First-principles data

formula & space group & system & method & remark & result \\
\hline
Fe2Al3 & I4/mmm & (001) surface, 7.1 Å film & DFT (r2SCAN) & - & magnetic moment per atom 0.02 Bohr magnetons per atom \\
Bi$_{3}$InTe$_{6}$ & Cm, monoclinic & Zr$_\text{Bi}$ (site 3 of 3), 1/9 substitution & HSE06+D3(BJ) & doubtful & cell spin magnetic moment 0.000 Bohr magnetons; maximum spin magnetic moment on a single atom 0.000 Bohr magnetons \\
GaNbPd & I4mm, tetragonal & (110)-oriented surface, 6.1-Å-thick slab & DFT (PBEsol) & - & density of states N(E) averaged over approximately E$_{F}$ ± 0.2 eV 0.592 states/eV per atom \\
PtSSe & - & Sb$_\text{Se}$ (site 2 of 3) in a sheet, 1/9 substitution & hybrid DFT (HSE06) & - & calculated maximum bandgap in the neighbourhood of the Fermi energy 1.285 eV; calculated energy of the lowest unoccupied state relative to the highest occupied state 0.000 eV \\
Al$_{3}$GeV$_{12}$ & Pmmm, orthorhombic & Zn$_\text{Al}$ (site 2 of 2), 1/6 substitution & hybrid DFT (HSE06) & - & substitution energy E$_{sub}$ 0.96 eV \\
Ti4Fe5Ga & P4/mmm & (110) surface, 8.2 Å film & r²SCAN+rVV10 & doubtful & density of states N(E) averaged over approximately E$_{F}$ ± 0.2 eV 0.698 states/eV per atom; near-E$_{F}$ spin polarization -32.10 %; maximum spin magnetic moment on a single atom 2.465 Bohr magnetons \\
O$_{3}$SrTc & C2/m, monoclinic & (110)-oriented surface, 10.4-Å-thick slab & DFT (PBEsol) & - & surface formation energy 0.80 J m⁻² \\
NbSbZr & I4/mmm, tetragonal & - & MGGAC & - & density of states N(E) averaged over approximately E$_{F}$ ± 0.4 eV 0.495 states/eV per atom \\